Computed values

| Formula | Symmetry | Case | Method | Remark | Result |
|---|---|---|---|---|---|
| orthorhombic Zr5Tl | No. 65 | - | DFT-PBEsol | - | DOS near EF (about ±0.2 eV) 1.140 states/eV per atom |
| tetragonal RhNi4 | No. 139 | - | DFT-r2SCAN | - | DOS near EF (about ±0.2 eV) 1.124 states/eV per atom; spin polarization near the Fermi level -69.76 %; Hill shear modulus 109.3 GPa; E_Hill 281.8 GPa; C11 385.0 GPa; C12 116.8 GPa |
| orthorhombic Au6AgAl2 | No. 69 | - | MS-B86bl | - | DOS near EF (about ±0.2 eV) 0.252 states/eV per atom |
| tetragonal ScZrBi | No. 139 | biaxial ε∥ = -3%, (110) plane | LDA (VWN) | - | DOS near EF (about ±0.2 eV) 1.066 states/eV per atom |
| trigonal Ta2SnS4Te2 | No. 156 | - | GAM | - | DOS near EF (about ±0.2 eV) 0.643 states/eV per atom |
| tetragonal Fe2Co2Al3Si | No. 123 | under uniaxial strain of -1% in the [001] direction | DFT-r2SCAN | - | DOS near EF (about ±0.2 eV) 0.605 states/eV per atom; spin polarization near the Fermi level -46.73 %; highest spin moment of any atom 0.488 μB |
| tetragonal Mo2Co | No. 140 | -2.25% strain along the [110] axis, no transverse cell relaxation | DFT-HSE06 | - | DOS near EF (about ±0.2 eV) 0.740 states/eV per atom |
| trigonal Ni2In | No. 164 | - | DFT-HSE06 | - | DOS near EF (about ±0.2 eV) 0.395 states/eV per atom |
| tetragonal ErTi2Ga4 | No. 139 | biaxial ε∥ = +0.5%, (001) plane | DFT-PBEsol | doubtful | DOS near EF (about ±0.2 eV) 1.635 states/eV per atom; spin polarization near the Fermi level -49.89 %; E(ε) − E(0) 1.454 meV atom⁻¹ |
| rhombohedral ordered Mg0.5Zn0.5NbPt2 | No. 166 | - | DFT-PBEsol | - | DOS near EF (about ±0.2 eV) 0.723 states/eV per atom |
| Mg2HfTiIr2Zn2 | P-4m2 | - | DFT-HSE06 | - | DOS near EF (about ±0.2 eV) 0.512 states/eV per atom |
| orthorhombic copper germanium sulfide (Cu2GeS3) | No. 44 | biaxial ε∥ = +0.5%, (001) plane | DFT-PBEsol | - | DOS near EF (about ±0.2 eV) 0.106 states/eV per atom; E(ε) − E(0) 0.227 meV atom⁻¹; mean in-plane stress (negative in compression) 0.459 GPa |
| orthorhombic MoCu5 | No. 65 | at the lattice parameters of MoNi5 | DFT (LDA) | - | DOS near EF (about ±0.2 eV) 0.924 states/eV per atom |
| tetragonal ordered Mg1.5Hg0.5Ag | No. 123 | - | DFT-r2SCAN | - | DOS near EF (about ±0.2 eV) 0.280 states/eV per atom |
| β-Nb2C | P-31m | +3.38% shear strain between [11-20] and [1-100] | DFT-r2SCAN | - | DOS near EF (about ±0.2 eV) 0.403 states/eV per atom; E(ε) − E(0) 6.024 meV atom⁻¹; shear stress 4.021 GPa |
| Ti4C3O | R-3m | - | DFT-HSE06 | - | DOS near EF (about ±0.2 eV) 0.282 states/eV per atom |
| orthorhombic Hf3Ir2PdGaAl2 | No. 38 | - | MS-PBEl | - | DOS near EF (about ±0.2 eV) 0.425 states/eV per atom |
| Mn6GaGe | P4/mmm | -2% biaxial strain in the (100) plane | DFT-PBEsol | - | DOS near EF (about ±0.2 eV) 0.933 states/eV per atom; spin polarization near the Fermi level -11.57 %; highest spin moment of any atom 2.768 μB; E(ε) − E(0) 5.165 meV atom⁻¹; mean in-plane stress (negative in compression) -3.499 GPa |
| orthorhombic Nb2VNi | No. 40 | under uniaxial strain of +0.8% in the [010] direction | DFT-PBEsol | - | DOS near EF (about ±0.2 eV) 1.349 states/eV per atom; E(ε) − E(0) 0.645 meV atom⁻¹; σ_uniaxial (tensile > 0) 1.639 GPa |
| orthorhombic Ti2CrSi6 | No. 21 | at the lattice parameters of V2CrSi6 | DFT-r2SCAN | - | DOS near EF (about ±0.2 eV) 0.313 states/eV per atom |
| infinite-layer LaNiO2 | - | under uniaxial strain of +2.4% in the [001] direction | LDA+U | - | DOS near EF (about ±0.2 eV) 0.118 states/eV per atom; spin polarization near the Fermi level 56.14 %; highest spin moment of any atom 0.960 μB |
| monoclinic Sb3S4 | No. 12 | - | SCAN+rVV10 | - | DOS near EF (about ±0.2 eV) 0.194 states/eV per atom |
| tetragonal PdNiSn | No. 129 | - | DFT (LDA) | - | DOS near EF (about ±0.2 eV) 0.260 states/eV per atom |
| orthorhombic Zr4N3 | No. 65 | biaxial ε∥ = +2.4%, (001) plane | OFR2 | - | DOS near EF (about ±0.2 eV) 0.452 states/eV per atom |